Simulation summary

monoclinic HfO2 (P21/c), vanadium (V, which isn't a vacancy) on Hf's site, net spin 1 μB at charge +2 and 0 μB at charge +1 by HISS (remark: the same atoms are lower as another defect; the host also self-traps holes; such values missed their lab check) -> vertical optical transition energy for hole ionization at q = +2 2.23 eV
β-Si₃N₄ (P6₃/m, #176), interstitial titanium, net spin 2 μB at charge 0 and 1 μB at charge -1, in a metastable form at charge -1 by DFT (r2SCAN) (remark: one charge is never the lowest (negative U); such energies were too low in their lab check) -> vertical defect-to-conduction-band transition energy, initial charge -1 0.91 eV, classical (Franck-Condon) emission energy for radiative hole capture at charge -1 4.08 eV